crystal, symmetry, functional, net magnetic moment [μB per atom]
Bi2ThO5, C2/m, r2SCAN meta-GGA, 0.0
NaCa2AuBi2, "P3m1, #156", r2SCAN meta-GGA, 0.0
RaCuP, "P63/mmc, #194", r²SCAN+rVV10, 0.0
CsRuHgAs, Cmcm, r2SCAN meta-GGA, 0.0
NaLiNiF6, P312, r²SCAN+U, 0.0
CsGaO2, "Cmc21, #36", r2SCAN meta-GGA, 0.0
Ba4MgAg2Pb, "I4/mmm, #139", r2SCAN meta-GGA, 0.0
CaPtAl, Cmcm, r2SCAN meta-GGA, 0.0